Simulation summary

When an O vacancy near the interface of amorphous HfO₂ on monolayer MoS₂ (6.1 Å into the amorphous HfO2 from interface 2, at a site bonded to 3 Hf) is calculated with HSE06+D3(BJ) (remark: one site in one model; shallow levels aren't counted; a lower structure may be missing), the stable charge across the gap of monolayer MoS2 is 2 e.